DFT results

* orthorhombic BaCu2P4 [Fddd]: r2SCAN+SOC computed bandgap 0.0 eV
* (10-10)-oriented hexagonal UCoAl surface [P-62m], film thickness 16.7 Å: DFT (PBEsol) work function Φ 3.2 eV
* Ca2Rh [Fm-3m]: optB86b-vdW N(E) within ~0.2 eV of EF 0.806 states/eV per atom, Fermi-surface average of vF 3.816 10⁵ m/s
* monoclinic ZrMo2Se4Te2 [Cm]: r2SCAN+D3(BJ) average layer-to-layer distance 6.733 Å
* monoclinic Ru2Ni6SiGe3 [Pm]: DFT (PBEsol) atomic volume 12 A^3/atom
* (1 1 0)-oriented tetragonal Y3ScAl4 surface [P4/mmm], film thickness 4.9 Å: HSEsol computed bandgap 0.0 eV
* (10-10)-oriented hexagonal Ba2CuZn surface [P63/mmc], film thickness 3.9 Å: HSE06 hybrid DFT computed bandgap 0.0 eV
* tetragonal Mn2IrCo2PtAl2 [P-4m2], iron dopant on a cobalt site (site 1 of 2), 1 out of 8: DFT (PBEsol) substitution energy 0.4 eV
* cubic Sc4C3 [I-43d], strontium dopant on a scandium site, 1 out of 16: MACE-MPA-0 (machine-learned potential) substitution energy 3.1 eV
* triclinic Ca5Ge3O11 [P-1], tin dopant on a germanium site (site 2 of 3), 1 out of 6: HSE06 hybrid DFT substitution energy 1.6 eV
* FeCo3 [R-3m], (11-20) surface, 7.4 Å film: HSE06 hybrid DFT computed bandgap 0.0 eV
* InAl2PSb2 [P3m1]: r2SCAN meta-GGA lattice parameter a 4.281 Å, lattice parameter c 10.61 Å
* tetragonal Ga5As4Sb [I-4], lead dopant on a gallium site (next to 4 As), 1 out of 20: r2SCAN+rVV10 (remark: doubtful: it includes the strain energy of another functional's geometry) substitution energy 1.7 eV
* cubic MgTiIrRh [F-43m], neutral magnesium-on-iridium antisite defect, 32-atom supercell: HSE06 hybrid DFT N(E) within ~0.4 eV of EF 0.207 states/eV per atom
* MnCo2Ge [Fm-3m]: r2SCAN+rVV10 N(E) within ~0.4 eV of EF 0.372 states/eV per atom, degree of spin polarisation around EF 60.91 %, maximum local spin moment 3.222 μB; vs observed: ordered moment 3.6 μB (L21, for Mn)
* AgC4N3 [Ima2], Rh substituting for Ag, 16.7% Rh: r2SCAN+rVV10 total magnetization of the cell 2 μB, maximum local spin moment 1.427 μB
* monoclinic Pd3Au8 [C2/m], silver dopant on a gold site (site 3 of 4), 1 out of 24: DFT (PBEsol) substitution energy 0.0 eV
* Ni3Ge [P63/mmc], neutral Ni vacancy, 24-atom cell, Ni-rich: r2SCAN meta-GGA E_form 0.8 eV
* Ba4SrInAl5 [P-6m2], Y substituting for Ba (14-fold site), 1 in 12: r2SCAN meta-GGA lattice parameter a 5.993 Å, lattice parameter c 11.06 Å, average distance from the dopant site to its 14 nearest neighbors 3.482 Å, change in average atomic volume -2.970 %
* C11b Ti2Pd, rhodium dopant on a titanium site, 1 out of 18: DFT (PBEsol) substitution energy 0.1 eV
* (0 0 1)-oriented cubic NaReF6 surface [Fm-3m], film thickness 8.4 Å: r2SCAN+D3(BJ)-ATM work function Φ 6.3 eV
* (0 1 0)-oriented orthorhombic Ti2AgAl3 surface [Cmmm], film thickness 6.2 Å: DFT-LDA N(E) within ~0.2 eV of EF 1.076 states/eV per atom
* V5MoMn4 [P4/mmm], (110) surface, 8.1 Å film: r2SCAN+rVV10 γ_surf 3.5 J m⁻²
* trigonal Pb6S5Te [P-3m1], antimony dopant on a sulfur site (site 2 of 3), 1 out of 15: r2SCAN meta-GGA (remark: doubtful: the moment doesn't fit the electron count, so bands are partly filled on this k-mesh) total magnetization of the cell 0.778 μB, maximum local spin moment 0.096 μB